r2SCAN+rVV10 gives ZnInAsTe in R3m a cV(298 K) of 0.249 J/(g K).